Simulation summary

1. copper substituted for aluminum at the coincidence-site-lattice (CSL) interface of NiAl(110) and Ru(0001), lowest-energy site, 1 solute per 0.93 nm², 8:15 coincidence of surface cells, 30° rotation, Ru strained -0.2% and -2.2%: r2SCAN meta-GGA (remark: an idealized interface, with no sites tried inside the Ru) shortest Cu-Ni distance from the solute 2.50 Å, shortest Cu-Al distance from the solute 2.61 Å, Bader charge of the Cu solute -0.20 e, Voronoi volume of the Cu solute 12.0 Å³